Computed values

Q: What does r²SCAN give for Y$_4$AuSe$_3$ (space group Cmmm)?
A: The average interband contribution to Im(ε) in the 800–2500 nm range is 21.

Task: estimate the r²SCAN+rVV10 result for ZrSiTe (space group P4/nmm).
Answer: average interband contribution to Im(ε) in the 800–2500 nm range 14

Q: What does r²SCAN+rVV10 give for CuIn$_2$Se$_4$ (space group I$\bar{4}$)?
A: The average interband contribution to Im(ε) in the 800–2500 nm range is 5.1.

Task: estimate the r²SCAN result for YZrGa$_4$ (space group Immm).
Answer: average interband contribution to Im(ε) in the 800–2500 nm range 21